{"compound": "bare β-Si3N4(0001)", "system": "Si atom (bonded to 4 H) of intact adsorbed SiH4, coverage 0.67 per nm²", "method": "PBEsol ΔSCF on r2SCAN+rVV10 geometries", "remark": "not checked against measurements; the surface is metastable, as it has a lower form; at best metastable, as a reacted form is lower", "Si 2p3/2 BE shift from Si with 4 bonded H neighbors in SiH4 vapor [eV]": -0.50}
{"compound": "OH-terminated α-cristobalite SiO2(101) bearing 4.9 single Si–OH groups per square nanometer", "system": "Si atom (bonded to 2 F, and to O of the surface) of intact adsorbed SiF2, adsorbate coverage of 0.61 per nm²", "method": "HSE06 ΔSCF on r2SCAN+rVV10 geometries", "remark": "not checked against measurements; at best metastable, as a reacted form is lower", "Si 2p3/2 BE shift from Si with 2 bonded F neighbors in SiF2 vapor [eV]": -1.74}
{"compound": "clean NiSi(010) (Pnma setting, b the shortest axis)", "system": "Si atom (in SiH2; bonded to 2 H, and to 2 Si of the surface) of reacted SiH2I2 (split into SiH2 (on Ni and Si), I (on Ni) and I (on Si)), adsorbate coverage of 0.89 per nm²", "method": "r2SCAN ΔSCF on r2SCAN+rVV10 geometries", "remark": "not checked against measurements; the thin slab distorts; the surface is metastable, as it has a lower form; other products may be lower", "ΔBE(Si 2p3/2) vs. Si bonded to 2 H and 2 I in SiH2I2(g) after adding Φ of the adsorbate-free surface [eV]": -3.72, "ΔE_initial(Si 2p3/2) relative to Si bonded to 2 H and 2 I in SiH2I2(g), after adding the work function Φ of the adsorbate-free surface [eV]": -0.91, "final-state (screening) part of the Si 2p3/2 shift (relative to Si bonded to 2 H and 2 I in gaseous SiH2I2, after adding the adsorbate-free surface's work function) [eV]": -2.81}
{"compound": "bare MgO(100)", "system": "Si atom (bonded to 3 C and Cl) of intact adsorbed SiMe3Cl, coverage 0.71 per nm²", "method": "r2SCAN ΔSCF on r2SCAN+rVV10 geometries", "remark": "not checked against measurements; at best metastable, as a reacted form is lower", "Si 2p3/2 XPS chemical shift vs. Si bonded to 3 C and one Cl in gas-phase TMCS [eV]": -0.45, "initial-state part of the Si 2p3/2 shift (relative to Si bonded to 3 C and Cl in gaseous SiMe3Cl) [eV]": 0.41, "final-state (screening) part of the Si 2p3/2 shift (relative to Si bonded to 3 C and Cl in gaseous SiMe3Cl) [eV]": -0.86}
{"compound": "clean TiN(100)", "system": "Si atom (in C4H12NSi; bonded to N and 2 C, and to Ti of the surface) of the adsorbed product of the step SiMe2(NMe2)2 → SiMe2(NMe2)* + NMe2*, adsorbate coverage of 0.86 per nm²", "method": "r2SCAN ΔSCF on r2SCAN+rVV10 geometries", "remark": "not checked against measurements; the product may have lower forms; the hole is probably overscreened in this small cell", "core-level Si 2p3/2 binding-energy shift (relative to Si bonded to 2 N and 2 C in gaseous SiMe2(NMe2)2, after adding the adsorbate-free surface's work function) [eV]": -3.16, "final-state (screening) part of the Si 2p3/2 shift (relative to Si bonded to 2 N and 2 C in gaseous SiMe2(NMe2)2, after adding the adsorbate-free surface's work function) [eV]": -2.42}
{"compound": "hydroxylated monoclinic ZrO2 (-111) facet with 4.5 μ-OH groups per nm²", "system": "Si atom (in Cl3Si; bonded to 3 Cl, and to O of the surface) of the adsorbed product of the step O-H* + SiCl4 → O-SiCl3* + HCl, adsorbate coverage of 0.75 per nm²", "method": "HSE06 ΔSCF on r2SCAN+rVV10 geometries", "remark": "not checked against measurements; the product may have lower forms", "Si 2p3/2 BE shift from Si with 4 bonded Cl neighbors in SiCl4 vapor [eV]": -2.17}
{"compound": "bare (0001) surface of α-Al2O3", "system": "Si atom (in C2H7Si; bonded to H and 2 C, and to O of the surface) of reacted SiHMe3 (split into C2H7Si (on Al and O) and CH3 (on Al)), adsorbate coverage of 0.73 per nm²", "method": "r2SCAN ΔSCF on r2SCAN+rVV10 geometries", "remark": "not checked against measurements; other products may be lower", "core-level Si 2p3/2 binding-energy shift (relative to Si bonded to H and 3 C in gaseous SiHMe3) [eV]": 0.87, "initial-state part of the Si 2p3/2 shift (relative to Si bonded to H and 3 C in gaseous SiHMe3) [eV]": 1.88, "final-state (screening) part of the Si 2p3/2 shift (relative to Si bonded to H and 3 C in gaseous SiHMe3) [eV]": -1.01}
{"compound": "clean (111) surface of copper", "system": "Si atom (in ClH2Si; bonded to 2 H and Cl, and to 3 Cu of the surface) of reacted SiH3Cl (split into ClH2Si (on Cu) and H (on Cu)), adsorbate coverage of 1.14 per nm²", "method": "RPBE ΔSCF on r2SCAN+rVV10 geometries", "remark": "not checked against measurements; other products may be lower", "Si 2p3/2 core-level shift (CLS) referenced to Si coordinated by 3 H and Cl in gas-phase SiH3Cl, aligned to the vacuum level by adding the adsorbate-free surface's work function [eV]": -3.08}